1. hydroxylated α-Al2O3 substrate, (0001) face, bridging OH site density 15.3 nm⁻², reaction O-H* + O-Hf(NEtMe)3* → (O)2Hf(NEtMe)2* + HNEtMe (later ligand exchange; following O-H* + Hf(NEtMe)4 → O-Hf(NEtMe)3* + HNEtMe; the grafted Hf is bonded to one O and two OH of the surface), 1.37 nm² surface cell: r2SCAN+rVV10 net Bader charge of the reacting Hf atom at the saddle point 2.59 e, net Bader charge of the reacting N atom at the saddle point -1.22 e
2. amorphous SiO2 film surface with an areal OH density of 4.1/nm², tetrakis(ethylmethylamido)hafnium adsorbed on a full inhibitor layer of (dimethylamino)trimethylsilane (bound by SiMe3(NMe2) + H* → SiC3H9* + C2H7N; 2.8 per nm²), less one molecule per cell,, 1.45 nm² surface unit cell, gas-phase pressure of 10 Pa: transition-state theory on rev-vdW-DF2//r2SCAN+rVV10 (remark: not checked against measurements; one patch of a glass that a learned potential made; the slab has a lower form; with estimated vibrations) log10 of the equilibrium fractional coverage by the intact molecule at 250 °C, ignoring reactions -10.2
3. SiH3F(ads) on Mo3Si(110) with Si termination: detailed balance with unit sticking on r2SCAN+rVV10//rev-vdW-DF2 (remark: the same calculation in rev-vdW-DF2 missed its lab check on binding energies) lg(k_des/s⁻¹) at T = 200 °C -0.9, lg(k_des/s⁻¹) at T = 300 °C 2.2, lg(k_des/s⁻¹) at T = 400 °C 4.4
4. an extra Pb atom in organosilicate glass (SiCOH) with two methyl groups to three Si, Fermi level at mid-gap: DD-PBE0 on r2SCAN geometries (remark: not checked against measurements; the glass is a bond-switching model; a higher charge may be more stable) energetically favored charge state 1 e
5. elemental silicon (Si) (space group Fd-3m, #227), ordered alloy with tin at a site fraction x = 1/8 on the silicon sublattice, charge-neutral Si7Sn cell with P-43m symmetry, under [111] uniaxial tensile stress, remaining stresses zero: r2SCAN bond length d of the most stretched Si–Si pair at a tensile strain of 0% 2.380 Å, bond length d of the most stretched Si–Si pair at a tensile strain of 1% 2.396 Å, bond length d of the most stretched Si–Si pair at a tensile strain of 2.5% 2.421 Å, bond length d of the most stretched Si–Si pair at a tensile strain of 5% 2.465 Å, bond length d of the most stretched Si–Si pair at a tensile strain of 7.5% 2.518 Å, bond length d of the most stretched Si–Si pair at a tensile strain of 10% 2.577 Å
6. hexagonal YRh2Si (space group P63/mmc, #194), r2SCAN-relaxed structure: LAK + Boltzmann transport with a constant mean free path (remark: the same calculation in r2SCAN missed its lab check; a component's sign depends on the scattering that is assumed; so anisotropic that a polycrystal's value can lie far from the mean) weak-field ordinary Hall coefficient at 295 K with the magnetic field along the a axis 4.51 ×10⁻¹⁰ m³/C, low-field ordinary R_H (295 K, H ∥ c) 0.203 ×10⁻¹⁰ m³/C, 295 K ordinary Hall coeff. (low field, avg. over directions, − for electrons, + for holes) 3.08 ×10⁻¹⁰ m³/C
7. monoclinic indium gallium zinc oxide (InGaZnO4) (space group P2/m, #10), N dopant on an O site (N_{O}), Ga and Zn ordered in rows, charge +4, C1 symmetry, local vibrational mode: the 2nd highest of 3 found about its light atoms, an asymmetric O-N-O stretch: r2SCAN (remark: further local modes may be missing) fractional contribution of the defect's nitrogen atom to the kinetic energy of the mode 0.62, squared amplitude of the normalised mass-weighted eigenvector on one O atom at a distance of 1.38 Å from the defect N 0.20, squared amplitude of the normalised mass-weighted eigenvector on one O atom at a distance of 1.35 Å from the defect N 0.14
8. wz-GaN with a cation-site B concentration of 16.7%, zero stress, single Ga40B8N48 SQS, homogeneous polarization switching via the nonpolar h-BN-like phase: r2SCAN spontaneous polarisation along c, taken as half the switched charge 141.3 μC cm⁻²
9. AlHF2/W(110) adsorption system: detailed balance with unit sticking on r2SCAN+rVV10//rev-vdW-DF2 (remark: the same calculation in rev-vdW-DF2 missed its lab check on binding energies) lg(k_des/s⁻¹) at T = 200 °C -13.6, lg(k_des/s⁻¹) at T = 300 °C -8.4, lg(k_des/s⁻¹) at T = 400 °C -4.7
10. wz-AlN:Be,Sn with 12.5% Be and 12.5% Sn as percentages of all cation sites, cell and ions relaxed to zero stress, single Al36Be6Sn6N48 SQS cell: r2SCAN (remark: the same calculation in r2SCAN+rVV10 missed its lab check) thickness coupling coefficient kt² 6.4 %
11. gaseous Ti(C5Me5)(OMe)3, name: trimethoxo(pentamethylcyclopentadienyl)titanium: ωB97X-D3(BJ) vibrational zero-point energy 9.556 eV
12. glassy Si2N2O, reaction Si-O + H2O → Si-OH + H-O of one molecule with one Si-O bond, one bond chosen for a low TS, 1.63 Å long, coordination 3 O + 1 N at the attacked Si and 2 Si at the leaving O, angle at that O 120°: r2SCAN on r2SCAN+rVV10 geometries (remark: the same calculation in r2SCAN+rVV10 missed its lab check on reaction energies; a learned potential made the glass; the attacked bond doesn't fully break) reaction energy relative to the gas-phase molecule and the pristine glass (negative = exothermic) -0.50 eV